gas-phase reaction RuCp(allyl)(CO) → Ru(allyl)(CO) + Cp; CCSD(T)//PBE0-D3(BJ) (remark: not checked against measurements); bond dissociation enthalpy at 298 K 456.8 kJ/mol
the gas-phase reaction Ni(CO)3(CNMe) → Ni(CO)3 + CNMe, CNMe: methyl isocyanide; ωB97M-V//PBE0-D3(BJ) (remark: this method missed its lab check; unsure, as CCSD(T) disagrees); bond dissociation enthalpy at 298 K 106.3 kJ/mol; Gibbs energy of reaction at 298 K and 1 bar 66 kJ/mol; Gibbs energy of reaction at 500 K and 1 bar 36 kJ/mol; Gibbs energy of reaction at 700 K and 1 bar 6 kJ/mol
gas-phase reaction Si(OMe)3(OiPr) → Si(OMe)3 + OiPr; PBE0-D3(BJ) (remark: not checked against measurements); bond dissociation enthalpy at 298 K 497.9 kJ/mol; reaction entropy at 298 K and 1 bar 195 J/(mol K)
gas-phase reaction GaMe2(Me-amd) → GaMe(Me-amd) + Me, Me-amd: N,N'-dimethylacetamidinato; CCSD(T)//PBE0-D3(BJ) (remark: not checked against measurements); bond dissociation enthalpy at 298 K 327.0 kJ/mol
gas-phase reaction GeH2Br2 → GeH2Br + Br; ωB97M-V//PBE0-D3(BJ); bond dissociation enthalpy at 298 K 323.2 kJ/mol; Gibbs energy of reaction at 298 K and 1 bar 282 kJ/mol; Gibbs energy of reaction at 500 K and 1 bar 253 kJ/mol; Gibbs energy of reaction at 700 K and 1 bar 225 kJ/mol
the gas-phase reaction ReCp(C2Me2)(CO)2 → ReCp(C2Me2)(CO) + CO, C2Me2: 2-butyne; ωB97M(2)//PBE0-D3(BJ) (remark: not checked against measurements); bond dissociation enthalpy at 298 K 142.9 kJ/mol
the gas-phase reaction SiMe3(NEt2) → SiMe3 + NEt2; ωB97M(2)//PBE0-D3(BJ) (remark: not checked against measurements); bond dissociation enthalpy at 298 K 399.8 kJ/mol
gas-phase reaction AuMe(vtms) → AuMe + SiMe3(vinyl), vtms: vinyltrimethylsilane; r2SCAN-D4//PBE0-D3(BJ) (remark: this method missed its lab check); bond dissociation enthalpy at 298 K 133.5 kJ/mol
gas-phase reaction MoO2Cl2(NH2Me) → MoO2Cl2 + MeNH2; r2SCAN-D4//PBE0-D3(BJ) (remark: this method missed its lab check); bond dissociation enthalpy at 298 K 85.0 kJ/mol
gas-phase reaction SiCl3(NEtMe) → SiCl2(NEtMe) + Cl; PBE0-D3(BJ); bond dissociation enthalpy at 298 K 449.2 kJ/mol; reaction entropy at 298 K and 1 bar 142 J/(mol K)
gas-phase reaction GeMe3(NHtBu) → GeMe3 + NHtBu; CCSD(T)//PBE0-D3(BJ) (remark: not checked against measurements); bond dissociation enthalpy at 298 K 350.3 kJ/mol
gas-phase reaction SiH3I → SiH3 + I; r2SCAN-D4//PBE0-D3(BJ); bond dissociation enthalpy at 298 K 293.3 kJ/mol